DFT results

When Ga2Al2Bi3As (gallium aluminum bismuth arsenide) in Fmm2 is calculated with DFT (PBEsol), the formation energy referenced to the P-4m2 phases of GaAlBi2 and GaAlAs2 is 22.41 meV per atom.

We ran DFT (PBEsol) on GaAlBiAs (gallium aluminum bismuth arsenide) in I212121 and found that its formation energy referenced to the P-4m2 phases of GaAlBi2 and GaAlAs2 is 25.65 meV per atom.